formula, space group, method, remark, net magnetic moment μ [μ_B/atom]
HfS₂, "Fd-3m, cubic", r2SCAN+rVV10, -, 0.0
YCuSi, P63/mmc, DFT (LDA), -, 0.0
Cs₃CuAu₂As₂, "C2/m, monoclinic", DFT (r2SCAN), -, 0.0
Cs₂LuCuBr₆, "Fm-3m, cubic", DFT (r2SCAN), -, 0.0
LaPt₂Ag₃, "P6/mmm, hexagonal", DFT (r2SCAN), -, 0.0
BN, "R3m, rhombohedral", hybrid DFT (HSE06), -, 0.0
HoBiCd₂O₆, "R3, rhombohedral", DFT (r2SCAN), 4f moments left out, 0.0
AlGeTe₃, "R-3, rhombohedral", r2SCAN+D4, -, 0.0
V₂MoO₈, "Cm, monoclinic", DFT (r2SCAN), -, 0.0
Cd₅(BO₃)₃F, "Cm, monoclinic", DFT (r2SCAN), -, 0.0
Na₂BeH₄, "Fddd, orthorhombic", r2SCAN+D3, -, 0.0
CsPbAsO4, C2, DFT (r2SCAN), -, 0.0
HfNbS₆, "Pm, monoclinic", r2SCAN+D4, -, 0.0
ThFe₂Si₂, "I4/mmm, tetragonal", DFT (r2SCAN), -, 0.0
zinc-blende CdTe, -, DFT (r2SCAN), -, 0.0
NaInO₂, "R-3m, rhombohedral", r2SCAN+rVV10, -, 0.0
CuCrF₆, "R-3, rhombohedral", r2SCANh, -, 0.1
SrCaPb, "Pnma, orthorhombic", r2SCAN+rVV10, -, 0.0
ThNCl, "P4/nmm, tetragonal", r2SCAN+D4, -, 0.0
CuAl₁₁O₁₇, "P6₃/mmc, hexagonal", DFT (r2SCAN), -, 0.0
CaH, P4/nmm, vdW-DF3-opt2, -, 0.0
K₂AgAsCl₆, "I4/m, tetragonal", r2SCAN+rVV10, -, 0.0
CsTl₃I₄, "R-3m, rhombohedral", DFT (r2SCAN), -, 0.0
YBr₄O(ClO₂), "Pc, monoclinic", DFT (r2SCAN), -, 0.0